DFT results

HSE06 gives a (10-10) slab of hexagonal La2Cu3Al (space group P6_3/mmc, hexagonal) (14.4 Å thick) a work function of 2.2 eV.
PBEsol gives neutral vanadium on the Co site in cubic V2MoCo (space group Fm-3m, cubic) (32-site supercell) a density of states within about 0.4 eV of the Fermi energy of 1.050 states/eV per atom, a spin polarization near the Fermi level of 12.86 %, a total spin magnetic moment of the cell of 3.378 μB and a maximum local spin moment of 0.624 μB.
PBEsol predicts that neutral V_Al in monoclinic Hf5AlSn2 (space group C2/c, monoclinic) (32-site supercell) has a density of states within about 0.4 eV of the Fermi energy of 0.954 states/eV per atom.
PBEsol gives neutral V_Sn in tetragonal Pd9AuSn2 (space group P4/mmm, tetragonal) (24-atom supercell, referenced to the pure elements) a formation enthalpy of 3.7 eV.
MACE-MPA-0 (machine-learned potential) gives tetragonal Mg3WRh4 (space group I4/mmm, tetragonal) a c44 of 82.23 GPa, a ν (Hill average) of 0.308, a polycrystalline P-wave velocity of 4.968 km s⁻¹, a S-wave velocity of the polycrystalline material of 2.618 km s⁻¹ and a Debye characteristic temperature from elastic data of 354.3 K.
r²SCAN gives a (100) slab of tetragonal Cs2CuAuI6 (space group I4/mmm, tetragonal) (4.0 Å thick) a conduction band minimum below the vacuum level of 5.0 eV.
PBEsol0 gives monoclinic KH3Cu2Se2O10 (space group C2/m, monoclinic) a calculated HOMO-LUMO energy gap ΔE_HL of 4.543 eV and a maximum local spin moment of 0.788 μB.
HSE06 gives monoclinic Hf3Zr3C2P2 (space group Cm, monoclinic) a density of states within about 0.4 eV of the Fermi energy of 0.314 states/eV per atom.
r2SCAN+D3(BJ) gives C_N in rhombohedral Al2NP (space group R3m, rhombohedral) (substitution level 1/7) a length of lattice vector a of 3.411 Å, a c lattice constant of 17.59 Å, a mean dopant–neighbour distance over the 4 closest atoms of 1.998 Å and a ΔV/V (per-atom volumes) of -0.185 %.
HSE06 gives a (110) slab of orthorhombic SrCaHgAs2 (space group Cmc2_1, orthorhombic) (12.7 Å thick) a conduction band minimum below the vacuum level of 2.3 eV.
r²SCAN gives neutral Pd_Sc (next to 12 Cu and 4 Sc) in trigonal Sc3PdCu8 (space group P3m1, trigonal) (36-site supercell) a mean outward relaxation of the nearest neighbours around the defect of -0.037 Å and a maximum host-atom displacement of 0.195 Å.
r²SCAN gives Ca_Sr in orthorhombic SrSnO3 (space group Imma, orthorhombic) (substitution level 1/6) a substitutional energy of 0.1 eV.
r2SCAN+D3(BJ) gives a (010) slab of monoclinic SrYAuSe3 (space group P2_1/m, monoclinic) (10.2 Å thick) a calculated band-gap energy of 1.6 eV.
r²SCAN predicts that the (100) surface of CaZn2AlSi (space group I-4m2) (6.0 Å film) has a mean distance to the closest neighbouring atom of 2.620 Å, a film thickness (nucleus to nucleus) of 4.342 Å and a min. internuclear distance of 2.413 Å.
PBEsol gives Ni_Al in tetragonal Y3ZnAl2 (space group P4/mmm, tetragonal) (substitution level 1/8) a density of states within about 0.4 eV of the Fermi energy of 0.673 states/eV per atom.
optB88-vdW gives Ag substituting for Sr in Sr3Al3Ge2SbO14 (space group P321) (1 in 6) a total spin magnetic moment of the cell of 0.999 μB and a maximum local spin moment of 0.356 μB.
PBEsol predicts that Ti2ZrMoC4 (space group R3m) has a mean atomic volume of 11 Å³/atom.
HSE06 predicts that Se_I (site 1 of 2) in triclinic CuFeBr2I2 (space group P1, triclinic) (substitution level 1/8) has a length of lattice vector a of 6.270 Å, a lattice parameter b of 6.234 Å, a c lattice constant of 6.935 Å, a mean dopant–neighbour distance over the 2 closest atoms of 2.313 Å and a ΔV/V (per-atom volumes) of -2.648 %.
RS-DDH gives Ga5AlP6 (space group P-4m2) a calculated maximum bandgap in the neighbourhood of the Fermi energy of 2.176 eV and a calculated HOMO-LUMO energy gap ΔE_HL of 2.176 eV.
PET-OMat-S (machine-learned potential) predicts that orthorhombic Sc3Mn2CuPb3 (space group Amm2, orthorhombic) has a Hill shear modulus of 27.94 GPa, a Young's modulus E in the Hill approximation of 73.85 GPa, a maximum phonon frequency at Γ (simulation cell) of 197.1 cm-1, a ν (Hill average) of 0.322, a polycrystalline P-wave velocity of 3.608 km s⁻¹ and a S-wave velocity of the polycrystalline material of 1.851 km s⁻¹.
r²SCAN predicts that N_S (site 2 of 2) in monoclinic Ca2Y3S6 (space group C2/m, monoclinic) (substitution level 1/18) has a density of states within about 0.4 eV of the Fermi energy of 0.193 states/eV per atom.
HSE06 predicts that tetragonal Ba2MgGa7 (space group P-4m2, tetragonal) has a formation energy from the elements of -0.5 eV atom⁻¹.
GLLB-SC gives Ba2SiS4 (space group P21/m) a calculated band-gap energy of 5.5 eV.
r2SCAN+rVV10 gives a (010) slab of orthorhombic V5Mn6Ge (space group Cmmm, orthorhombic) (12.0 Å thick) (remark: doubtful) a calculated band-gap energy of 0.0 eV.
PBEsol predicts that Co_Fe in rhombohedral MnFeIrAl (space group R3m, rhombohedral) (substitution level 1/8) (remark: doubtful) has a substitutional energy of -0.1 eV.
HSE06 predicts that a (10-11) slab of rhombohedral Mg3Ga (space group R-3m, rhombohedral) (10.4 Å thick) (remark: doubtful: the cells may differ in a second way, such as a distortion that only some of them made, so their differences needn't come from the stated change) has a work function of 3.7 eV.
B3PW91 gives Sn_Ge (6-fold site) in orthorhombic CaGe2O5 (substitution level 1/8) a calculated maximum bandgap in the neighbourhood of the Fermi energy of 4.943 eV and a calculated HOMO-LUMO energy gap ΔE_HL of 4.943 eV.
MACE-MPA-0 (machine-learned potential) predicts that monoclinic La2AgP2O (space group C2/m, monoclinic) has a wavenumber of the lowest-lying optical phonon at the Brillouin zone centre (negative if imaginary) of 40.61 cm-1.
PBEsol predicts that the (001) surface of MgRuO4 (space group P21/c) (7.5 Å film) has a work function of 5.5 eV.
HSE06 gives orthorhombic Ti4C3O (space group Cmmm, orthorhombic) a density of states within about 0.4 eV of the Fermi energy of 0.245 states/eV per atom.
HSE06 predicts that tetragonal Pd4S (space group P-42_1c, tetragonal) has a formation energy from the elements of -0.3 eV atom⁻¹. Experiment gives Pd4S (P-421c) a formation enthalpy of -16.5 kcal/mol (298 K).
PBEsol predicts that tetragonal TiRu5Si4 (space group P4/mmm, tetragonal) has a bulk modulus B_0 of 267 GPa.